| compound | space group | case | method | remark | result |
|---|---|---|---|---|---|
| cubic ScZrIrAg | F4̄3m | - | SG4 | - | N(E) within ~0.2 eV of E_F 0.813 states/eV per atom; mean magnitude of the group velocity on the Fermi surface 3.382 10⁵ m/s |
| SnGe11 | C2 | Sb substituting for Ge (site 4 of 6), 1 in 22 | r2SCAN | - | substitution energy E_sub 0.46 eV |
| orthorhombic TiCo₂Al (100) surface | Imm2 | thickness t = 9.2 Å | LDA | - | calculated energy gap 0.00 eV |
| monoclinic CrAs₂ (chromium diarsenide) | C2/m | (110)-oriented surface, thickness t = 8.8 Å | r2SCAN | doubtful | calculated energy gap 0.00 eV |